NbNiPt [C2/c], +1.5% equibiaxial strain in (001) by r2SCAN meta-GGA → largest Pt–ligand distance in the first coordination shell 2.813 Å, lattice strain perpendicular to the (001) planes -1.098 %